Computed values

We ran GW (G0W0 from PBE) on 4H-SiC ([11-20]–[1-100] shear strain: +1.2%) and found that its theoretical band gap is 2.97 eV. Experimentally, SiC (4H, P63mc) has a band gap of 3.28 eV (p-type).

When cubic Ba2TiPbO6 [Fm-3m, no. 225] ((001) biaxial strain, ε = -3.6%) is calculated with GLLB-SC, the theoretical smallest direct gap is 3.826 eV.